| Compound | Theory | Remark | Result |
|---|---|---|---|
| a-Si29.3La6.9O53.6N10.2 | r2SCAN+rVV10 | a learned potential made the glass | harmonic heat capacity (100 K) 0.211 J/(g K); harmonic heat capacity (150 K) 0.322 J/(g K); harmonic heat capacity (200 K) 0.415 J/(g K); harmonic heat capacity (250 K) 0.493 J/(g K); harmonic heat capacity (300 K) 0.557 J/(g K); harmonic heat capacity (400 K) 0.654 J/(g K) |
| a-Ge-Se-As-Te (31 at.% Se, 26 at.% As and 9 at.% Te, balance Ge) | r2SCAN+rVV10 | a learned potential made the glass | harmonic heat capacity (100 K) 0.215 J/(g K); harmonic heat capacity (150 K) 0.258 J/(g K); harmonic heat capacity (200 K) 0.278 J/(g K); harmonic heat capacity (250 K) 0.289 J/(g K); harmonic heat capacity (300 K) 0.296 J/(g K); harmonic heat capacity (400 K) 0.302 J/(g K) |
| amorphous Hf82Y10La8 oxide | r2SCAN+rVV10 | a learned potential made the glass | harmonic heat capacity (100 K) 0.122 J/(g K); harmonic heat capacity (150 K) 0.180 J/(g K); harmonic heat capacity (200 K) 0.225 J/(g K); harmonic heat capacity (250 K) 0.259 J/(g K); harmonic heat capacity (300 K) 0.283 J/(g K); harmonic heat capacity (400 K) 0.314 J/(g K) |
| Co-Si-Zr amorphous alloy (11 at.% Si and 11 at.% Zr, balance Co) | DFT (r2SCAN) | a learned potential made the glass | harmonic heat capacity (100 K) 0.233 J/(g K); harmonic heat capacity (150 K) 0.311 J/(g K); harmonic heat capacity (200 K) 0.352 J/(g K); harmonic heat capacity (250 K) 0.374 J/(g K); harmonic heat capacity (300 K) 0.388 J/(g K); harmonic heat capacity (400 K) 0.402 J/(g K) |
| amorphous bismuth niobium oxide (Bi0.66Nb0.34O1.84) | r2SCAN+rVV10 | a learned potential made the glass | harmonic heat capacity (500 K) 0.325 J/(g K); harmonic heat capacity (600 K) 0.334 J/(g K) |
| a-Ge-Se-Sb (34 at.% Se and 19 at.% Sb, balance Ge) | r2SCAN+rVV10 | a learned potential made the glass | harmonic heat capacity (500 K) 0.291 J/(g K); harmonic heat capacity (600 K) 0.293 J/(g K) |
| a-Se-As-Si-Te (19 at.% As, 18 at.% Si and 18 at.% Te, balance Se) | r2SCAN+rVV10 | a learned potential made the glass | harmonic heat capacity (500 K) 0.311 J/(g K); harmonic heat capacity (600 K) 0.314 J/(g K) |
| a-Si29.5Zr9.8O24.9N35.8 | r2SCAN+rVV10 | a learned potential made the glass | harmonic heat capacity (500 K) 0.762 J/(g K); harmonic heat capacity (600 K) 0.810 J/(g K) |
| amorphous silicon boron sodium aluminum oxide (Si0.5B0.22Na0.18Al0.1O1.57) | r2SCAN+rVV10 | a learned potential made the glass | harmonic heat capacity (100 K) 0.318 J/(g K); harmonic heat capacity (150 K) 0.473 J/(g K); harmonic heat capacity (200 K) 0.601 J/(g K); harmonic heat capacity (250 K) 0.710 J/(g K); harmonic heat capacity (300 K) 0.801 J/(g K); harmonic heat capacity (400 K) 0.941 J/(g K) |
| amorphous zirconium tantalum titanium aluminum oxide (Zr0.5Ta0.19Ti0.17Al0.14O2.025) | r2SCAN+rVV10 | a learned potential made the glass | harmonic heat capacity (100 K) 0.168 J/(g K); harmonic heat capacity (150 K) 0.266 J/(g K); harmonic heat capacity (200 K) 0.344 J/(g K); harmonic heat capacity (250 K) 0.402 J/(g K); harmonic heat capacity (300 K) 0.446 J/(g K); harmonic heat capacity (400 K) 0.502 J/(g K) |
| amorphous Fe58Nb20Cr11Sc11 | DFT (r2SCAN) | a learned potential made the glass | harmonic heat capacity (500 K) 0.396 J/(g K); harmonic heat capacity (600 K) 0.399 J/(g K) |
| Co-Hf-Nb amorphous alloy (14 at.% Hf and 8 at.% Nb, balance Co) | DFT (r2SCAN) | a learned potential made the glass | harmonic heat capacity (100 K) 0.194 J/(g K); harmonic heat capacity (150 K) 0.249 J/(g K); harmonic heat capacity (200 K) 0.275 J/(g K); harmonic heat capacity (250 K) 0.290 J/(g K); harmonic heat capacity (300 K) 0.298 J/(g K); harmonic heat capacity (400 K) 0.306 J/(g K) |